r2SCAN, for the best-conducting or the mean polarisation run on BaPd in Cmcm, orthorhombic (remark: above a zero of ε1 at 0.30 eV that is too damped to count) finished: lowest plasmon excitation energy (polarization-averaged or polarized along the best-conducting direction) = 5.87 eV
r2SCAN run on YScSe₃ in Pnma, orthorhombic finished: calculated band gap = 1.67 eV
Boltzmann equation in r2SCAN run on Al₈SiO₁₄ in Cm, monoclinic, temperature: 300 finished: mean phonon thermal conductivity at room temperature calculated with the r2SCAN functional = 16.81 W/(m K), minimum over directions of the lattice thermal conductivity κl at room temperature from r2SCAN Boltzmann transport = 9.58 W/(m K), ratio of maximum to minimum directional lattice thermal conductivity at room temperature from the Boltzmann transport equation with the r2SCAN functional = 3.18, r2SCAN BTE mode-averaged phonon linewidth normalized by frequency at room temperature = 0.90 %, relative coherence contribution to the lattice thermal conductivity at room temperature (BTE, r2SCAN) = 4.00 %
r2SCAN run on ordered KTa₀.₇₅Nb₀.₂₅O₃ in R3̄m, rhombohedral finished: magnetic moment per atom = 0.00 Bohr magnetons per atom